Computed values

pristine Mo(110), surface Mo atom (bonded to 2 H and 10 Mo, and to Se of the adsorbate; 0.1 Å above the adsorbate-free surface's top heavy atom) beside reacted H2Se (split into Se (on Mo) and 2 × H (on Mo)), θ = 0.89 nm⁻² by r²SCAN+rVV10 (remark: other products may be lower) → Mo-H bond distance 2.01 Å, d_min(Mo–Mo) 2.75 Å, maximum Mo–Mo bond length 3.18 Å, Mo(surface)-Se(adsorbate) bond distance 2.85 Å